an 8-layer stack of WS2 in AbA BcB CaC AbA BcB CaC AbA BcB stacking, sites lettered from the bottom, anions in capitals / rev-vdW-DF2 with spin-orbit coupling (remark: not checked against measurements) / average electrostatic potential at the atoms of layer 8 relative to those of layer 7 (layers numbered from the bottom): -68.6 mV